When LaGaBr6 (P2) is calculated with HSE, the calculated least direct gap is 4.20 eV, the density is 3.83 g/cm³ and the energy above competing phases is 56 meV/atom. When orthorhombic ScNiRu (Imma) is calculated with r²SCAN, the magnetic moment is 0.00 μB per atom. We ran r²SCAN on tetragonal YBi₂HO₄ (P4/mmm) and found that its density is 7.51 g/cm³, its energy above competing phases is 194 meV/atom and its cohesive energy is 4.55 eV/atom. When cubic LiSr₄B₃N₆ (Im3̄m) is calculated with r²SCAN, the calculated least direct gap is 3.49 eV.